With r²SCAN, we obtain for an additional rhodium atom in the amorphous Ta₂O₅ matrix (charge -1, mean over cells' lowest sites) (remark: this method missed its lab check; a learned potential made the glass) a d_NN of Rh of 2.01 angstrom.